Computed values

- CoCp2 adsorbed on fluorinated monoclinic HfO2(-111), with 18.3 F per nm², undissociated, 0.76 molecules/nm²: r²SCAN+rVV10 (remark: not checked against measurements; the surface is metastable, as it has a lower form; a bond of the surface opens) adsorption energy (negative if bound) -0.96 eV
- reaction Ti(N(CH3)2)3(Cp)* → Ti(N(CH3)2)2(Cp)* + N(CH3)2* on Si-terminated C54-TiSi2(111): harmonic transition-state theory on RPBE//rev-vdW-DF2 log10 of the reverse rate constant in s⁻¹ at 300 °C, per site at unit coverages 7.1, base-10 logarithm of the reactive sticking coefficient at 300 °C -18.1
- a-InGaZnO<sub>4</sub> model prepared by cooling at 270 K/ps, O atom (bonded to 2 In and 2 Zn; 3.32 Å from the defect) at an O vacancy holding two H (charge +2; as one H on metal and a hydroxyl; the missing O was bonded to 1 In, 1 Ga and 2 Zn; nearest metals Ga at 1.8 Å, Zn at 2.1 Å, In at 2.3 Å, Zn at 2.5 Å and Zn at 3.3 Å): LAK on r²SCAN geometries (remark: such values missed their lab check; a learned potential made the glass) ¹⁷O C_Q 2.43 MHz
- CH<sub>3</sub> adlayer on the Si-terminated CoSi<sub>2</sub>(111) surface, supercell area of 1.12 nm²: r²SCAN+rVV10//rev-vdW-DF2 (remark: not checked against measurements; the surface itself rearranges; lies above a mixture of thinner and denser layers in rev-vdW-DF2; the thin slab's top layer has slid) mean adsorption energy per adsorbate at 5.4 per nm² (negative values mean binding) -2.46 eV
- rutile germanium dioxide (P4<sub>2</sub>/mnm), vacant Ge site, ground-state configuration in each charge state: DD-r²SCAN (remark: the same atoms are lower as another defect; a doubtful state; the supercell may bias an open shell's anisotropy; not checked against measurements) strain derivative of the formation energy in charge state 0 under tensile biaxial strain in the (001) plane -315 meV/%, ∂E<sub>form</sub>/∂ε for [100] uniaxial loading with free lateral relaxation, tensile strain positive, charge 0 -83 meV/%
- gaseous Sn(C6H6NSe)(Me)2Cl (C6H6NSe has SMILES Cc1cccnc1[Se-]), from the crystal with space group P21/c, 4 formula units per primitive cell: rev-vdW-DF2 net dipole moment 7.01 D, average Sn–Cl bond length 2.431 Å, average Sn–Se bond length 2.610 Å, average Sn–N bond length 2.526 Å, average Sn–C bond length 2.152 Å
- amorphous oxide with a metal composition of In:Ga:Zn = 5:1:6, O atom (neighbours Ga at 1.96 Å (which has 4 O), Zn at 2.00 Å (4 O), In at 2.23 Å (6 O); H at 1.94 Å; 1.94 Å from the defect) with the most spin in its sphere at interstitial H (charge 0; as H on metal; nearest metals Ga at 1.8 Å, Zn at 2.6 Å, Zn at 2.7 Å, Ga at 2.7 Å and In at 3.1 Å): LAK on r²SCAN geometries (remark: a learned potential made the glass; this form is never the stable one in HSE06) s-projected atomic spin population (PAW sphere) 0.012 electrons, atomic p spin population (PAW sphere) 0.313 electrons
- amorphous Si2N2O with 1.7 NH2, 3.4 OH and 3.4 NH per nm²: PBEsol ΔSCF on r²SCAN+rVV10 geometries (remark: its lab check passed, but had no case like this; one small patch, and a learned potential made the glass; the surface is metastable, as it has a lower form) vacuum-referenced Si 2p3/2 XPS binding energy of the interior component at a depth of roughly 5 Å (calibrated to a single measured peak) 106.46 eV, vacuum-referenced N 1s XPS binding energy of the interior component at a depth of roughly 5 Å (calibrated to a single measured peak) 402.29 eV, vacuum-referenced O 1s XPS binding energy of the interior component at a depth of roughly 5 Å (calibrated to a single measured peak) 536.35 eV
- amorphous SiO2 with 4.1 OH per nm², reaction Ru(C6H6)(chd) → Ru(C6H6)* + chd (Ru(C6H6)(chd) = (benzene)(1,3-cyclohexadiene)ruthenium) at a full inhibitor layer of bis(dimethylamino)dimethylsilane (bound by SiMe2(NMe2)2 + H* → SiC4H12N* + C2H7N; 2.1 per nm²), 1.45 nm² cell, gas at 10 Pa: transition-state theory on ωB97M-V//r²SCAN+rVV10 (remark: not checked against measurements; from a constrained structure, not a true saddle; includes a rearrangement of the surface; one patch of a glass that a learned potential made; the constraint may raise the top; the products lie above the transition state; the slab has a lower form; with estimated vibrations) log10 of the first-order rate constant for reaction of the adsorbed species, in s⁻¹, at 250 °C -19.9
- NH<sub>2</sub>/NH<sub>3</sub>-terminated AlN(0001), with NH<sub>2</sub> on 3/4 and NH<sub>3</sub> on 1/4 of the topmost Al atoms, bis(ethylbenzene)molybdenum adsorbed, surface cell area 1.00 nm²: transition-state theory on r²SCAN+rVV10 (remark: not checked against measurements; a structure isn't fully relaxed; the polar slab has an unscreened field) activation energy of non-dissociative desorption at 250 °C (Arrhenius) 0.80 eV, log10 of the attempt frequency for molecular desorption in s⁻¹ at 250 °C 17.9, log10[k<sub>des</sub>,mol (s⁻¹)] at 150 °C 8.3, log10[k<sub>des</sub>,mol (s⁻¹)] at 250 °C 10.1, log10[k<sub>des</sub>,mol (s⁻¹)] at 350 °C 11.4, log10[k<sub>des</sub>,mol (s⁻¹)] at 450 °C 12.2
- beta-Ga2O3 (C2/m), As on Ga's site, octahedral Ga site, charge +2, no free-carrier scattering, 1e20 defects/cm³: PBEsol (partly with r²SCAN force constants) + T-matrix and Boltzmann transport (remark: the same calculation in r2SCAN missed its lab check on dopants that give free carriers; the defect's scattering is probably a little low) mean defect-induced phonon scattering rate at 1.5 THz 0.82 ns⁻¹, mean defect-induced phonon scattering rate at 2 THz 4.9 ns⁻¹, mean defect-induced phonon scattering rate at 3 THz 18 ns⁻¹, mean defect-induced phonon scattering rate at 4 THz 45 ns⁻¹, mean defect-induced phonon scattering rate at 6 THz 62 ns⁻¹
- gas-phase ion-pair formation e⁻ + HfF(NMe2) → HfF⁺ + NMe2⁻ + e⁻: r²SCAN-D4//ωB97X-D3(BJ) (remark: not checked against measurements) thermodynamic threshold energy at 0 K 10.29 eV